Calculated properties

Formula & Symmetry & System & Functional & Remark & Result \\
\hline
indium gallium zinc oxide & P2/m & complex of the O self-interstitial and the O self-interstitial (O_i–O_i), cation-ordered structure, total magnetic moment 1 μB for q = +1 and 0 μB for q = 0 & hybrid DFT (HSE06) & one charge is never the lowest (negative U); the pair isn't bound at some charges; from an extrapolated curve; such values missed their lab check & structural relaxation energy of the q = +1 state from the atomic positions of the q = 0 state 1.12 eV \\
B20 ruthenium monosilicide & - & interstitial Ar (Ar_i), atoms exchanged with reservoirs of the pure elements & rev-vdW-DF2 with HSE06 band edges & an unsure finite-size correction; a lower state may be missing; not checked against measurements & defect formation energy with EF halfway between the VBM and CBM 12.15 eV; defect charge state q (EF at midgap) 2 e \\
gaseous YCl2(NiPr2)⁺ & - & doublet, cation of: dichloro(diisopropylamido)yttrium & ωB97X-D3(BJ) & - & Hirshfeld charge of the yttrium atom 0.79 e; Hirshfeld charge on each Cl atom -0.25 e; Hirshfeld group charge of the N(i-Pr)₂ ligand 0.71 e; Hirshfeld spin population on the Y atom 0.03; Hirshfeld spin population on each Cl atom 0.01; Hirshfeld α−β spin population on the diisopropylamido ligand 0.95 \\
bond scission of adsorbed AlCl3 that gives AlCl2* and Cl* on molybdenum (110) & - & - & rev-vdW-DF2 & this method missed its lab check; it probably has a faster way to split; no saddle, as the path falls straight to the products; further bonds break past the saddle & energy of the highest point on the proposed path relative to the adsorbed reactant 0.07 eV; Ea,app along the proposed path (gas-phase reactant as reference) -2.38 eV \\
zinc-blende GaAs & F-43m & As on Ga's site next to O on As's site, charge +1, C3v symmetry, atom: the defect's O, with 3 Ga as neighbours & DFT (r2SCAN) & - & on-site IFC along the stiffest principal axis (rest of the lattice fixed) 9.74 eV/Å²; self-force constant along the middle principal axis with the rest of the lattice frozen 9.72 eV/Å²; on-site force constant along the softest direction (all other atoms fixed) 3.99 eV/Å² \\
α-bismuth triselenide & - & Fe atom occupying a Bi lattice site (FeBi), atoms exchanged with reservoirs of the pure elements & rev-vdW-DF2 with HSE06 band edges & not checked against measurements & defect formation energy with EF halfway between the VBM and CBM 1.05 eV; defect charge state q (EF at midgap) 0.00 e \\
bulk RuAl in the CsCl structure, free of defects & - & ideal tension perpendicular to (111), 0 K, in-plane lattice held, zero shear strain, minimum-size cell with no slip freedom & RPBE & not checked against measurements & ideal strength in tension, taken as the highest normal stress 28.2 GPa \\
gaseous InH2(NH2) & - & name: amidodihydridoindium & binary-encounter-Bethe (BEB) theory on G0W0 levels//ωB97X-D3(BJ) & not checked against measurements & Maxwellian EII rate coefficient at kT_e = 2 eV 2.9e-16 m³/s; Maxwellian EII rate coefficient at kT_e = 3 eV 2.1e-15 m³/s; Maxwellian EII rate coefficient at kT_e = 5 eV 1.3e-14 m³/s; Maxwellian EII rate coefficient at kT_e = 10 eV 6e-14 m³/s \\
corundum (aluminium oxide) & - & Rh atom occupying an Al lattice site (RhAl), charge +1, spin 1/2, about C1 symmetry, nucleus: Al with 6 O at 1.83 to 2.01 Å, 2.84 Å from the atom with the most spin & hybrid DFT (HSE06) & the isotropic part lacks core polarization & aluminum-27 A-tensor principal value closest to zero 4.42 MHz; intermediate-magnitude principal value of the ²⁷Al hyperfine tensor 4.53 MHz; largest-magnitude principal value of the ²⁷Al hyperfine tensor 7.60 MHz \\
rhombohedral LaAlO3 & R-3c & vacancy of La, net spin 1 μB at charge -2 and 0 μB at charge -3 & DFT (r2SCAN) & depends on the cell's size; such values missed their lab check & luminescence band width at 0 K for capture of an electron by the defect with charge -2 0.38 eV \\
GaAs (F-43m) with a substitutional hafnium concentration of 1.4×10²¹ cm⁻³ (6.25% of the gallium sublattice) & - & without spin-orbit coupling, periodic arrangement of neutral dopant atoms, undoped bulk r2SCAN cell dimensions & DFT (r2SCAN) & not checked against measurements & shift of the valence band maximum on doping, referenced to the host atomic cores -0.220 eV; retained spectral weight at the valence band maximum (VBM) 89 %; VBM weight on Hf 5.6 %; minority-spin VBM minus majority-spin VBM 0.019 eV; CBM energy of the doped crystal relative to the pristine CBM, after alignment at the host cores 0.125 eV; spectral weight retained by the conduction band edge 90 % \\
fluorinated m-HfO2(001) with 7.6 bridging F/nm² & - & Cl atom (bonded to Hf of the surface) of reacted HCl (split into Cl (on Hf) and H (on O)), adsorbed at an areal density of 0.95/nm² & r²SCAN+rVV10 & one of several forms of this termination; the surface is metastable, as it has a lower form; other products may be lower & r(Cl_ads–Hf_surf) 2.44 Å; z − z(top heavy atom of the adsorbate-free surface) 1.2 Å \\
elemental silicon & Fd-3m & W interstitial at the 90° Shockley partial dislocation, Burgers vector 1/6⟨112⟩, line along ⟨110⟩, glide plane (111), core structure: glide set, with the single-period reconstruction, one defect per 15.4 Å of line & HSE06 on r²SCAN geometries & the same calculation in r2SCAN missed its lab check & dislocation binding energy for a Fermi level 0.1 eV above the valence band maximum, positive if attractive 0.81 eV; dislocation binding energy for a Fermi level 0.98 eV above the valence band maximum, positive if attractive 0.87 eV \\
reaction iPr-dad* → CH3CH(CH3)NCHCHNC(CH3)CH3* + H* on Ni/Si-terminated NiSi(010) (axes b < a < c) & - & iPr-dad: 1,4-diisopropyl-1,4-diazabutadiene & optB88-vdW//rev-vdW-DF2 & the same calculation in rev-vdW-DF2 missed its lab check & activation barrier relative to the adsorbed reactant 0.89 eV; ETS relative to the gas-phase reactant -2.43 eV \\
freestanding (001)-oriented monoclinic Hf0.5Zr0.5O2 (P21/c) thin film with a thickness of 6 cation layers & - & Hf and Zr in alternate planes, 2×1 cell, bare, doped with 2 N for O and 1 O vacancy per 53 Å² cell, dopants in the outermost cation layer at the face with the lower vacuum level before doping & r²SCAN+rVV10 & not checked against measurements & mean bond-vector displacement upon doping in cation plane 1, counted from the undoped film's higher-vacuum-level face 0.01 Å; mean bond-vector displacement upon doping in cation plane 2, counted from the undoped film's higher-vacuum-level face 0.01 Å; mean bond-vector displacement upon doping in cation plane 3, counted from the undoped film's higher-vacuum-level face 0.02 Å; mean bond-vector displacement upon doping in cation plane 4, counted from the undoped film's higher-vacuum-level face 0.04 Å; mean bond-vector displacement upon doping in cation plane 5, counted from the undoped film's higher-vacuum-level face 0.14 Å; mean bond-vector displacement upon doping in cation plane 6, counted from the undoped film's higher-vacuum-level face 0.57 Å \\
(101) face of α-cristobalite (SiO2) bearing 4.9 single silanols (≡Si–OH) per square nanometre & - & reaction O-H* + GeH4 → O-GeH3* + H2 (first ligand exchange), 1.63 nm² supercell & transition-state theory on HSE06-D3(BJ)//r²SCAN+rVV10 with a CCSD(T) cluster correction & r2SCAN+rVV10 missed its lab check on barriers & log10(r/s⁻¹) per free site from the gas at 1 Torr and 100 °C -23.7; log10(r/s⁻¹) per free site from the gas at 1 Torr and 200 °C -18.1; log10(r/s⁻¹) per free site from the gas at 1 Torr and 300 °C -14.4; log10(r/s⁻¹) per free site from the gas at 1 Torr and 400 °C -11.8; decadic logarithm of the unimolecular rate constant (s⁻¹) for reaction of the adsorbed complex at 100 °C -17.3; decadic logarithm of the unimolecular rate constant (s⁻¹) for reaction of the adsorbed complex at 200 °C -11.2 \\
the reactant complex of the gas-phase reaction Hf(CH3O)3Cp + SiH(OSiH3)3 → HfH(CH3O)2Cp + Si(OCH3)(OSiH3)3 & - & singlet; second reactant: a molecular model of a hydride; surface modeled: silica & ωB97M-V//ωB97X-D3(BJ) & not checked against measurements & enthalpy relative to the separated reactants at 298 K -66.7 kJ/mol \\
near-interface O_i at the GaN(0001)/Al2SiO5 interface & - & 1.3 Å into the GaN from interface 2, the N face, (000-1), of GaN against Al2SiO5, bonded to 4 Ga at charge +2, bonded to 3 Ga at charge -2, Fermi level at the VBM of GaN, against O2 molecules & hybrid DFT (HSE06) & one site in one model; includes a wider rearrangement of the stack; the defect moves or rebonds away from this site; its depth differs with its charge; not checked against measurements & E_f (q = +2) -2.07 eV \\
a bilayer of ZrSSe (S-Zr-Se from the bottom) on SnSe2 in AbC CaB stacking & - & sites lettered from the bottom, anions in capitals, strained to a common lattice & r²SCAN+rVV10 & not checked against measurements & stacking energy relative to AbC AbC 73.92 meV per unit cell; interlayer distance between facing atomic planes 3.687 Å; electrostatic potential difference (vacuum above minus vacuum below) -182.6 mV \\
amorphous mixed oxide of indium, gallium and zinc in the atomic proportions 2:1:3 & - & Zn atom (bonded to 4 O; 3.98 Å from the defect) at an O vacancy holding one H (charge +1; as H on metal; the missing O was bonded to 2 In and 2 Zn; nearest metals Zn at 1.8 Å, In at 2.0 Å, In at 2.5 Å, Zn at 2.7 Å and In at 3.5 Å) & DFT (r2SCAN) & such values missed their lab check; a learned potential made the glass & electric quadrupole interaction constant C_Q(⁶⁷Zn) 25.8 MHz; asymmetry ηQ of the quadrupole coupling tensor 0.66 \\
Pd_6/TiC(100) (clean surface) & - & most stable 3D or vertical isomer & r²SCAN+rVV10 & - & min. d(Pd–Pd), intracluster 2.64 Å; nearest-neighbor distance to a surface C atom 1.98 Å; net Bader charge of the cluster -1.04 e; cluster-projected net spin moment, Hirshfeld scheme 0.0 μB; adhesion energy of the cluster to the support, without cluster relaxation energy (positive = attractive) 12.86 eV \\
aqueous oxidation of the Si-B bond of SiH2(OH)-BH3⁻ (a cluster model of boron-doped silicon) by ClO⁻ & - & 3 additional explicit water molecules, 1 M etchant, single-step oxidation & ωB97M-V/C-PCM//B3LYP-D4 & this method missed its lab check; the change with temperature is unreliable; continuum solvation is poor at so high a charge; only the oxidant's O transfer was searched, and its Cl transfer may be much faster & log10(k_Eyring/s⁻¹) per bond at 80 °C with 1 mol/L etchant -1.2 \\
reorganized form of the bare monoclinic ZrO2 (001) facet after HBr adsorption to a coverage of 11.2 nm⁻² & - & reaction HBr(g) → HBr(surface, split or whole), 1.07 nm² surface cell & HSE06//r²SCAN+rVV10 & not checked against measurements; a rebuilt layer, which a real surface needn't reach & mean energy change of the reaction on going from zero to this coverage -0.97 eV; coverage-averaged reaction energy, 8.4 nm⁻² → this coverage -0.56 eV \\
a bilayer of SnSSe (S-Sn-Se from the bottom) on ZrS2 in AbC BcA stacking & - & sites lettered from the bottom, anions in capitals, strained to a common lattice & DFT (LDA) & not checked against measurements & stacking energy relative to AbC AbC 28.38 meV per unit cell; interlayer distance between facing atomic planes 2.893 Å; electrostatic potential difference (vacuum above minus vacuum below) 201.9 mV; in-plane rigid-layer mode frequency 13.1 cm^-1; layer-breathing phonon frequency with the layers treated as rigid 35.0 cm^-1 \\
non-crystalline In-Ga oxide of metal composition In:Ga = 2:1 & - & O atom (bonded to 2 In and 1 Ga; 2.92 Å from the defect) at an O vacancy holding one H (charge +1; as H on metal; the missing O was bonded to 2 In and 2 Ga; nearest metals Ga at 1.8 Å, Ga at 2.6 Å, In at 2.7 Å, Ga at 3.5 Å and Ga at 3.5 Å) & DFT (r2SCAN) & not checked against measurements; a learned potential made the glass; includes a lasting rearrangement of the glass; without the cell's charged background, about 0.2 eV higher per unit of positive charge; with the core hole its sign may differ & initial-state O 1s core-level binding energy shift relative to the O average in the defect-free film -0.29 eV; defect-induced initial-state shift in the O 1s binding energy of the same atom -0.03 eV \\
bare Al(111) & - & band of the Al-O stretch of O bonded to Al and Mo (the higher in wavenumber of 2 such; one mode per cell) at the reacting site after the step MoO2Cl2 → MoO2Cl* + Cl*, 1.1 nm² cell & r²SCAN+rVV10 & the product may have lower forms & average bond length for the stretching mode 1.785 Å; Cartesian IFC between the bonded atoms in the bond direction 13.1 eV/Å² \\
amorphous In-Ga-Zn oxide (In:Ga:Zn = 2:1:2) & - & O atom (neighbours Zn at 1.94 Å (which has 4 O), Zn at 1.95 Å (5 O), Zn at 1.96 Å (4 O), Zn at 2.02 Å (4 O)), defect-free, quenched sample 5, 1 eV broadening, energy scale calibrated to ZnO's measured peak & LAK with a full core hole on r²SCAN geometries & such values missed their lab check; a learned potential made the glass & oxygen K-edge XAS onset (0.25 Mb cross-section threshold) 532.41 eV; E_centroid (O K-edge XAS, 528–548 eV) 538.62 eV; position of the 1st of 2 absorption peaks at the O K edge 535.8 eV; O K-edge XAS peak position (peak 2 of 2) 542.7 eV \\
rutile germanium oxide & - & complex of a Ga atom occupying a Ge lattice site and a vacancy on the O sublattice (GaGe–VO), q = -1 & DFT (r2SCAN) & such values missed their lab check & ΔEB(O 1s) relative to the perfect crystal (initial state, mean of 4 atoms 2.1 Å from the defect centre) -0.56 eV; ΔEB(Ge 2p) relative to the perfect crystal (initial state, mean of 2 atoms 2.5 Å from the defect centre) -0.49 eV; initial-state O 1s core-level binding energy shift relative to the pristine crystal for an atom 2.9 Å from the defect center -0.50 eV; ΔEB(Ge 2p) relative to the perfect crystal (initial state, mean of 2 atoms 3.0 Å from the defect centre) -0.40 eV; initial-state O 1s core-level binding energy shift relative to the pristine crystal for an atom 3.0 Å from the defect center -0.37 eV; ΔEB(O 1s) relative to the perfect crystal (initial state, mean of 4 atoms 3.3 Å from the defect centre) -0.26 eV \\
4H-SiC(0001) surface with every top-layer Si capped by one H, after 12.2 H per nm² are exchanged for Cl & - & reaction H(surface) + HCl(g) → Cl(surface) + H2(g), 0.98 nm² surface cell & RPBE//r²SCAN+rVV10 & r2SCAN+rVV10 missed its lab check on metals; a rebuilt layer, which a real surface needn't reach; on the hexagonally stacked one of this polytype's two terraces & mean energy change of the reaction on going from zero to this coverage 0.00 eV; coverage-averaged reaction energy, 9.2 nm⁻² → this coverage 0.68 eV \\
sphalerite zinc(II) selenide & - & Se self-interstitial (Se_i), total magnetic moment 1 μB for q = +1 and 0 μB for q = 0 & HISS & such values missed their lab check & structural relaxation energy of the q = +1 state from the atomic positions of the q = 0 state 0.36 eV; Huang–Rhys factor in charge state +1, starting from the geometry of charge state 0 23; effective mode energy in charge state +1, one-dimensional +1/0 configuration coordinate 14 meV; structural relaxation energy of the q = 0 state from the atomic positions of the q = +1 state 0.42 eV; Huang–Rhys factor in charge state 0, starting from the geometry of charge state +1 23; effective mode energy in charge state 0, one-dimensional +1/0 configuration coordinate 17 meV \\
RhAl & Pm-3m & Au migration by the vacancy mechanism, on Rh's site, paired with a vacancy of Rh & DFT (r2SCAN) & - & QTAIM charge of Au in the ground-state configuration -2.25 e; magnetic moment of the gold atom in the minimum-energy configuration 0 μB; defect-induced volume change upon relaxation, lowest-energy state 1.2 Å^3; shortest Au-Al distance in the lowest-energy state 2.63 Å; shortest Au-Rh distance in the lowest-energy state 2.97 Å \\
step Al(C2H5)3* → Al(C2H5)2* + C2H5* on the (110) surface of NiAl, Al/Ni-terminated, precovered with 1.2 iPr-dad per nm² & - & 1.64 nm² cell, iPr-dad: 1,4-diisopropyl-1,4-diazabutadiene & RPBE//rev-vdW-DF2 & no saddle, and the path may rise further & Ea,app along the proposed path (gas-phase reactant as reference) 1.14 eV \\